{"compound": "In6P5As", "space_group": "C2", "system": "(100)-oriented surface, 18.8 Å film", "method": "HSE06 hybrid DFT", "calculated smallest direct gap [eV]": 1.492}